Calculated properties

crystal & space group & theory & result \\
\hline
Cs$_2$Ta$_3$Cl$_9$ & C2/m, no. 12 & r2SCAN+rVV10 & mean Bader basin volume (Cs) 37.2 Å³; mean Bader basin volume (Ta) 13.8 Å³; mean Bader basin volume (Cl) 29.2 Å³ \\
LaCuGe & P$\bar{6}$m2, no. 187 & DFT (r2SCAN) & mean Bader basin volume (La) 22.9 Å³; mean Bader basin volume (Cu) 18.3 Å³; mean Bader basin volume (Ge) 25.0 Å³ \\
IrPd$_2$Al$_8$ & C2/m, no. 12 & DFT (r2SCAN) & elastic constant (C44) 68.5 GPa; elastic constant (C55) 63.1 GPa; elastic constant (C66) 39.2 GPa; elastic constant (C15) 3.2 GPa; elastic constant (C25) 9.4 GPa; elastic constant (C35) 1.0 GPa \\
Mg$_9$Si$_5$ & R$\bar{3}$, no. 148 & DFT (r2SCAN) & volume 20 Å³/atom \\
CaPdSb & Pnma, no. 62 & DFT (r2SCAN) & bulk modulus 77 GPa \\
NaLi$_2$TcO$_4$ & I$\bar{4}$2m, no. 121 & hybrid DFT (HSE06) & calculated least direct gap 3.12 eV \\
VNiRh$_2$ & R$\bar{3}$m, no. 166 & DFT (r2SCAN) & magnetisation 0.11 T; spin polarisation at Fermi level -11 % \\
Fe$_7$Co$_4$Ga & P$\bar{1}$, no. 2 & DFT (r2SCAN) & bulk modulus 183 GPa \\